DFT results

ZnO (P63mc), Br on O's site at the I2 stacking fault on (0001), charge +1 / PBEsol on r²SCAN geometries (remark: not checked against measurements) / dopant segregation energy at the site closest to the fault plane, taken from the side of the polar fault with the lower dopant energy, negative values meaning segregation is favored: -0.007 eV / dopant segregation energy at the most favorable site near the fault, taken from the side of the polar fault with the lower dopant energy, negative values meaning segregation is favored: -0.025 eV
In in place of one Co atom 0.7 Å below the Si-terminated CoSi2(111) surface, In relaxes off the site / RPBE on rescaled rev-vdW-DF2 geometries (remark: the same calculation in rev-vdW-DF2 missed its lab check on pure metals; the thin clean slab is slightly more stable with its upper planes slid; reference state: metastable, as a structure with a displaced host atom lies lower) / segregation energy E<sub>seg</sub> with respect to the same type of site at a depth of 3.8 Å (negative if this site is favoured): -2.70 eV
Sb in place of one Ni atom 0.7 Å below the Ni-terminated δ-Ni2Si(100) surface, axes b < a < c, Sb relaxes off the site / rev-vdW-DF2 (remark: this method missed its lab check on pure metals; reference state: a host atom moved far off its site; reference state: metastable, as a structure with a displaced host atom lies lower) / segregation energy E<sub>seg</sub> with respect to the same type of site at a depth of 3.8 Å (negative if this site is favoured): -3.17 eV
ZnTe (F-43m), Cd on Zn's site at the coherent twin boundary on (111), a rotation twin, charge 0 / HSE06 on r²SCAN geometries (remark: not checked against measurements) / ΔE<sub>seg</sub> (site adjacent to the fault plane, nearest position, negative = segregation favored): -0.012 eV